Q: What does G0W0@r2SCAN + r2SCAN relaxation energies give for interstitial F in anatase TiO2 (I41/amd) (remark: a lower state may be missing; a charge may not be stable; the carriers may be the host's own; the host's gap is unsure; the carriers probably lie mostly on the host's atoms; the guest may have taken a host atom's site; a doubtful quasiparticle; not converged with the cell's size; not checked against measurements)?
A: The transition level above valence band (+3/+2) is 0.06 eV.

Task: estimate the scalar-relativistic r2SCAN result for the isolated neutral Sc–Pb diatomic system (lowest-lying electronic state obtained).
Answer: energy of the next electron configuration found above the lowest (0.8 Å apart) 0.23 eV, energy of the next electron configuration found above the lowest (0.9 Å apart) 0.96 eV, energy of the next electron configuration found above the lowest (1 Å apart) 0.66 eV, energy of the next electron configuration found above the lowest (1.1 Å apart) 0.32 eV, energy of the next electron configuration found above the lowest (1.2 Å apart) 0.10 eV and energy of the next electron configuration found above the lowest (1.3 Å apart) 0.39 eV

Q: What does r2SCAN meta-GGA give for an O atom (bonded to 1 In and 2 Ga; 3.96 Å from the defect) at interstitial H (charge -1; as H on metal; nearest metals In at 1.9 Å, In at 1.9 Å, Ga at 2.7 Å, Ga at 2.8 Å and Ga at 3.3 Å) in amorphous In-Ga oxide (In:Ga = 1:2) (remark: not checked against measurements; a learned potential made the glass; usually not the lowest form at this charge; without the cell's charged background, about 0.2 eV higher per unit of positive charge; with the core hole its sign may differ)?
A: The initial-state O 1s binding-energy shift (relative to its element's mean in the defect-free film) is 0.28 eV and the initial-state O 1s binding-energy shift (relative to the same atom without the defect) is 0.09 eV.

Q: What does DFT (PBEsol) give for Al on Cu's site paired with one Cu vacancy in CuAl2 (I4/mcm) (remark: the same calculation in r2SCAN missed its lab check on diffusion in compounds)?
A: The effective formation energy (stoichiometric crystal at 300 °C) is 1.45 eV.

Task: estimate the r2SCAN meta-GGA result for an O atom (bonded to 3 Ga at 1.88 to 1.92 Å) (the higher in coupling of 2 such) in non-crystalline Ga₂O₃ (pristine structure from quench run 2) (remark: such values missed their lab check; a learned potential made the glass).
Answer: quadrupole coupling C_Q of ¹⁷O 5.43 MHz and field-gradient asymmetry η 0.68

Task: estimate the r2SCAN meta-GGA result for an interstitial Cu atom in amorphous hydrogenated silicon carbonitride, a-SiCN:H, containing 21 at.% H (q = 0, ensemble mean over amorphous models, lowest-energy site in each) (remark: not checked against measurements; the glass is a bond-switching model; charge or spin leaves the guest in some cells; the guest binds to a flaw of the glass in some cells; the glass settled further in some cells).
Answer: solution energy (against bulk Cu) 0.74 eV and solution energy (against a free Cu atom) -3.16 eV

Task: estimate the transition-state theory on rev-vdW-DF2//r2SCAN+rVV10 (no better than guessing on published processes) result for the initial uptake of TaCl5 with no inhibitor on clean (111) surface of copper in comparison with amorphous SiO₂ bearing 4.1 OH per square nanometer (precursor pressure of 10 Pa) (remark: this method missed its lab check on sticking probabilities; first steps on ideal surfaces, not a film's selectivity; one patch of a glass that a learned potential made; the limits are for a further step that takes 1 s or no time; the slab has a lower form; this approach missed its lab check on selectivity).
Answer: lower limit of log10 of the uptake rate on Cu(111) over that on SiO2 (250 °C) -4.6, lower limit of log10 of the uptake rate on Cu(111) over that on SiO2 (400 °C) -6.9, lower limit of log10 of the uptake rate on Cu(111) over that on SiO2 (550 °C) -8.2, upper limit of log10 of the uptake rate on Cu(111) over that on SiO2 (250 °C) 0.4, upper limit of log10 of the uptake rate on Cu(111) over that on SiO2 (400 °C) 0.7 and upper limit of log10 of the uptake rate on Cu(111) over that on SiO2 (550 °C) 0.7

Task: estimate the ωB97X-D3(BJ) result for gaseous GaMe2(tBu) (name: (tert-butyl)dimethylgallium).
Answer: zero-point energy 5.241 eV

Task: estimate the transition-state theory on r2SCAN+rVV10 result for the reaction [CHO2]* + Ru(tmm)(CO)3 → [CHO2]Ru(tmm)(CO)2* + CO (Ru(tmm)(CO)3 = tricarbonyl(trimethylenemethane)ruthenium) at a full inhibitor layer of HCOOH (bound by HCOOH → CHO2* + ½ H2; 7.6 per nm²), less one molecule per cell, on pristine Ru(0001) (1.57 nm² supercell, gas pressure 10 Pa) (remark: not checked against measurements; from a constrained structure, not a true saddle; with estimated vibrations).
Answer: log10 of the prefactor of the reaction from the adsorbed state in s⁻¹ (250 °C) 13.1 and log10 of the rate constant of the reaction from the adsorbed state in s⁻¹ (250 °C) -13.6

Q: What does PBE0-D3(BJ)/SMD//B3LYP-D4 give for the aqueous oxidation of the Si-Ge bond of SiH2(OH)-GeH3 (a cluster model of SiGe) by H2O2 (3 further explicit waters, etchant at 1 mol/L, multistep oxidation) (remark: this method missed its lab check)?
A: The Gibbs energy of the reactant complex relative to the separated reactants (25 °C) is 20.1 kJ/mol, the Gibbs energy of the first intermediate relative to the separated reactants (adduct, 25 °C) is 79.6 kJ/mol, the Gibbs energy of the second intermediate relative to the separated reactants (adduct, 25 °C) is 41.0 kJ/mol, the Gibbs energy of the third transition state relative to the separated reactants (Ge-O forms, Si-Ge breaks, O-O breaks and H transfer, 25 °C) is 72.9 kJ/mol and the Gibbs energy of the product complex relative to the separated reactants (25 °C) is -428.7 kJ/mol.

Task: estimate the HSE06 on r2SCAN geometries result for an O atom (bonded to 3 Ga; 3.08 Å from the defect) at interstitial H (charge -1; as a hydroxyl; nearest metals Ga at 2.4 Å, Ga at 2.5 Å, Ga at 2.9 Å, In at 3.1 Å and Ga at 3.3 Å) in amorphous In-Ga-Zn oxide (In:Ga:Zn = 1:4:1) (remark: such values missed their lab check; a learned potential made the glass; metals trap two of the electrons, and in HSE06 such forms are almost never as stable as charge +1).
Answer: quadrupole coupling C_Q of ¹⁷O -4.10 MHz

Task: estimate the optB88-vdW//rev-vdW-DF2 result for the reaction Rh(chd)* → Rh(cyclo[CH2CHCHCHCHCH])* + H* on Rh(111) (chd: 1,3-cyclohexadiene) (remark: this method puts whole depositions too far uphill).
Answer: reaction energy (each species adsorbed separately) -0.33 eV